Simulation summary

According to r²SCAN, cubic InV$_{2}$Ti (space group Fm$\bar{3}$m) has a crystallographic density D$_{x}$ of 6.47 g/cm³, a formation energy ΔE$_{cp}$ relative to the most competing phases of 37 meV atom⁻¹, an energy of cohesion of 4.20 eV atom⁻¹ and a density of states at the Fermi level of 1.49 per eV per atom. According to r²SCAN, the (10-10) surface of KTlBiF6 (space group P31c) has a surface energy per unit area of 0.35 J m⁻². At the r2SCAN+U level, CuTiF6 (space group P-1) shows a total magnetic moment per atom of 0.00 μB/atom. At the optB86b-vdW level, monoclinic C$_{2}$OF$_{6}$ (space group C2) shows a total magnetic moment per atom of 0.00 μB/atom. According to r²SCAN, triclinic Sr$_{2}$GeO$_{3}$ (space group P1) has a formation energy per atom of -2.46 eV atom⁻¹. At the r²SCAN level, ZnMn$_{3}$N antiperovskite shows a FM stabilisation energy with both spin configurations on a common structure of -31.1 meV per magnetic atom, a change in the magnetic energy difference (antiparallel minus parallel) per 1% volume increase of 2.10 meV per magnetic atom, a ratio of local moment magnitudes in the ferromagnetic state to those in the antiferromagnetic state of 1.03 and a volume change on going from antiparallel to parallel spin order of 1.09 %. According to r2SCAN+D4, chalcopyrite ZnGeSb$_{2}$ has a total magnetic moment per atom of 0.00 μB/atom. According to r²SCAN, Lu2Zn2O5 (space group C2/m) has a total magnetic moment per atom of 0.00 μB/atom.